Computed values

manganese chromium selenide (MnCr$_{2}$Se$_{4}$) (space group Fd$\bar{3}$m, cubic), neutral $\mathrm{Cr_{Mn}}$, 28-atom cell, from the pure elements by MS0 (remark: doubtful: it includes the strain energy of another functional's geometry) -> formation enthalpy 1.03 eV
Be$_{12}$Nb intermetallic (space group I4/mmm, tetragonal), neutral $\mathrm{Nb_{Be}}$ (12-fold site), 52-atom cell, Nb-rich by DFT (r2SCAN) -> formation enthalpy 3.94 eV
S$_{9}$TaTeW$_{4}$ (space group R3m, rhombohedral), neutral $\mathrm{V_{S}}$ (site 6 of 9), 45-atom cell, from the pure elements by r2SCAN+rVV10 -> formation enthalpy 3.17 eV
Al$_{6}$As$_{3}$PSb$_{2}$ (space group P3m1, trigonal), neutral $\mathrm{V_{Sb}}$ (site 1 of 2), 48-atom cell, from the pure elements by r2SCAN+D4 (remark: doubtful) -> formation enthalpy 3.28 eV
AgAl$_{7}$ intermetallic (space group P4/mmm, tetragonal), neutral $\mathrm{Al_{i}}$, 32-atom cell, Al-rich by PET-OMat-S (machine-learned potential) -> formation enthalpy 2.03 eV
Cu$_{5}$S$_{7}$Si$_{2}$ (space group C2, monoclinic), neutral $\mathrm{N_{i}}$, 28-atom cell, from the pure elements by hybrid DFT (HSE06) (remark: doubtful: it includes the strain energy of another functional's geometry) -> formation enthalpy 2.34 eV
FeCoNi4S8 (space group I-4m2), neutral S vacancy (next to 1 Co and 3 Ni), 28-atom cell, from the pure elements by DFT (r2SCAN) -> formation enthalpy 2.36 eV
Mg4La3Sc (space group P4/mmm), neutral Mg vacancy (9-fold site), 32-atom cell, from the pure elements by DFT (r2SCAN) -> formation enthalpy 1.55 eV
tantalum molybdenum chromium carbide (Ta$_{2}$Mo$_{3}$CrC$_{6}$) (space group P3m1, trigonal), neutral $\mathrm{C_{i}}$, 48-atom cell, from the pure elements by optB88-vdW (remark: doubtful: it includes the strain energy of another functional's geometry) -> formation enthalpy 0.70 eV
RhCu$_{2}$Al$_{4}$ intermetallic (space group Cmmm, orthorhombic), neutral $\mathrm{Cu_{Rh}}$, 42-atom cell, from the pure elements by rev-vdW-DF2 (remark: doubtful: it includes the strain energy of another functional's geometry) -> formation enthalpy 2.00 eV
In2Ga3Sb5 (space group I-4m2), neutral In vacancy, 30-atom cell, from the pure elements by DFT (LDA) (remark: doubtful: it includes the strain energy of another functional's geometry) -> formation enthalpy 2.39 eV
cesium strontium nitride (CsSrN$_{9}$) (space group C2/c, monoclinic), neutral $\mathrm{V_{Sr}}$, 44-atom cell, from the pure elements by DFT (r2SCAN) -> formation enthalpy 9.01 eV